Computed values

interstitial H in amorphous In-Ga-Zn oxide (In:Ga:Zn = 5:1:3) (168-atom sample no. 6) was studied in r²SCAN + transition-state theory (remark: a learned potential made the glass; not checked against measurements), where its ratio of the proton's diffusivity to the deuteron's (at 100 °C) equals 1.2.